Formula & Functional & Result \\
\hline
film of Pd (111) on Mo$_{2}$C (101) & r2SCAN+rVV10 & interface separation energy 3.88 J/m2; W$_{adh}$ (upper limit 2 × metal surface energy) 3.78 J/m2; Young's contact angle 0 degrees; interface spacing 1.91 Å \\
InP/In$_{0.625}$Ga$_{0.375}$As (substrate: InAs$_{0.125}$P$_{0.875}$(001)) & HSE06 with spin–orbit coupling & E$_{c}$(In$_{0.625}$Ga$_{0.375}$As) - E$_{c}$(InP) -0.384 eV; E$_{v}$(InP) - E$_{v}$(In$_{0.625}$Ga$_{0.375}$As) -0.432 eV; calculated band gap E$_{g}$ of InP 1.34 eV; calculated band gap E$_{g}$ of In$_{0.625}$Ga$_{0.375}$As 0.527 eV \\
hexagonal cadmium telluride & r2SCAN+rVV10 & magnetization M 0.00 μB/atom \\
Cmcm ScGe2(010) on R-3m Ba3V2O8(01-12) & r2SCAN+rVV10 & shortest distance across the interface 2.06 Å; dipole potential step across the interface 0.878 eV \\